Simulation summary

According to harmonic transition-state theory on rev-vdW-DF2, CuF_ads → Cu_ads + F_ads on the (111) surface of copper (remark: this method missed its lab check on barriers) has a log10 k_fwd (s⁻¹) at 200 °C of 11.0, a log10 k_fwd (s⁻¹) at 300 °C of 11.3, a log10 k_fwd (s⁻¹) at 400 °C of 11.6, a common logarithm of the rate constant of the back reaction in s⁻¹ per site, at 300 °C and unit coverages of 11.7 and a log10 of the reactive sticking coefficient at 300 °C of 0.0.
At the harmonic transition-state theory on rev-vdW-DF2 level, the surface reaction CH2CNHCH_ads → CH2CNHC_ads + H_ads on CoSi(100), Co/Si termination (remark: this method missed its lab check on barriers) shows a log10 k_fwd (s⁻¹) at 200 °C of 5.2, a log10 k_fwd (s⁻¹) at 300 °C of 6.5, a log10 k_fwd (s⁻¹) at 400 °C of 7.5 and a common logarithm of the rate constant of the back reaction in s⁻¹ per site, at 300 °C and unit coverages of 11.0.
At the harmonic transition-state theory on RPBE//rev-vdW-DF2 level, the surface reaction RhCl(CO)2(ads) + SiCl3(ads) → Rh(CO)2(ads) + SiCl4(ads) on the Si-terminated (011) surface of MnP-type RhSi (lattice parameters b < a < c) (remark: the path may rise further; only an estimate, as no saddle converged) shows a log10(kf/s⁻¹) at 200 °C, per site at unit coverages of 9.7, a log10(kf/s⁻¹) at 300 °C, per site at unit coverages of 10.4, a log10(kf/s⁻¹) at 400 °C, per site at unit coverages of 10.8 and a common logarithm of the rate constant of the back reaction in s⁻¹ per site, at 300 °C and unit coverages of 9.0.
At the harmonic transition-state theory on optB88-vdW//rev-vdW-DF2 level, the reaction Ru(C2H5)Cp(CO)2* → Ru(C2H4)Cp(CO)2* + H* on Ru(0001) precovered with 1.3 (Cp) per nm² (1.59 nm² cell) (remark: the same calculation in rev-vdW-DF2 missed its lab check on clean surfaces' barriers; may be too fast, as any rise to the separated fragments isn't counted) shows a log10 k_fwd (s⁻¹) at 200 °C of 4.8, a log10 k_fwd (s⁻¹) at 300 °C of 6.2, a log10 k_fwd (s⁻¹) at 400 °C of 7.1 and a log10 of the probability of reaction per impinging gas molecule at 300 °C, provided the layer does not block it of 0.0.